Computed values

PBEsol gives VZnHgGa (#139) a bulk elastic modulus of 127 GPa.

EAM (force field) predicts that Al5PtNi2 (#139) has a bulk elastic modulus of 111 GPa.

BEEF-vdW gives TiTa3 (#225) a bulk elastic modulus of 173 GPa.

SevenNet-l3i5 (machine-learned potential) predicts that La6TaO12 (#148) has a bulk elastic modulus of 119 GPa.

MACE-MPA-0 (machine-learned potential) predicts that Hf4GaGeC2 (P-6m2) has a bulk elastic modulus of 147 GPa.

HSE06 gives LaPtGe2Si (#107) a bulk elastic modulus of 115 GPa.

SevenNet-0 (machine-learned potential) predicts that ordered Sc0.25Ga0.25Al0.5N (#12) has a bulk elastic modulus of 225 GPa.

rigid-ion Morse (force field) gives LN-type ZnTiO3 a bulk elastic modulus of 203 GPa.

MACE-MPA-0 (machine-learned potential) predicts that TaTiCo6 (Pmm2) has a bulk elastic modulus of 198 GPa.

MACE-MPA-0 (machine-learned potential) gives CaMgZnSi2 (#119) a bulk elastic modulus of 56 GPa.

r2SCAN predicts that CaCu2Ga (R-3m) has a bulk elastic modulus of 63 GPa.

PET-OMat-S (machine-learned potential) predicts that ZrPdNiAl (#187) has a bulk elastic modulus of 146 GPa.

HSE06 gives Fr3HCl2 (#164) a bulk elastic modulus of 11 GPa.

HISS predicts that NbCu7 (#225) (remark: doubtful) has a bulk elastic modulus of 122 GPa.

PBEsol predicts that LiScPb2O6 (#146) has a bulk elastic modulus of 104 GPa.

PET-OMat-S (machine-learned potential) gives CrPd12 (#204) (remark: not the ground state) a bulk elastic modulus of 166 GPa.

HSE06 gives TlHF2 (#166) a bulk elastic modulus of 21 GPa.

PET-OMat-S (machine-learned potential) gives MgTaPdAu (P4mm) a bulk elastic modulus of 122 GPa.

PET-OMat-S (machine-learned potential) predicts that Sr3AsClBr2 (P4/mmm) has a bulk elastic modulus of 31 GPa.

PET-OMAD-S (machine-learned potential) predicts that In5BAs6 (#6) has a bulk elastic modulus of 59 GPa.

MACE-MPA-0 (machine-learned potential) predicts that Ni6Al5Ga (#65) has a bulk elastic modulus of 169 GPa.

PET-MAD-S 1.6 (machine-learned potential) gives GaBSbAs (Pmm2) a bulk elastic modulus of 78 GPa.

PET-OMat-S (machine-learned potential) predicts that BaYGe2 (#63) has a bulk elastic modulus of 45 GPa.

PET-OMat-S (machine-learned potential) predicts that Hf2Si5C7 (#160) has a bulk elastic modulus of 176 GPa.

PBEsol gives SrTlO6Br (#149) (fixed SrTlO6I cell) a bulk elastic modulus of 63 GPa.

PBEsol gives HfPt2 (#139) a bulk elastic modulus of 215 GPa.

HSE06 predicts that Ba6MgAg (I4/mmm) has a bulk elastic modulus of 11 GPa.

GAM predicts that Ag2TiN2 (P-3m1) has a bulk elastic modulus of 107 GPa.

PET-OMat-S (machine-learned potential) gives ZrAuSb (#62) a bulk elastic modulus of 93 GPa.

PBEsol gives BiSeO (#139) a bulk elastic modulus of 78 GPa.

r2SCAN gives Fe2B3 (Cmcm) a bulk elastic modulus of 180 GPa.

HSE06 predicts that IrRh6Zn (#123) has a bulk elastic modulus of 270 GPa.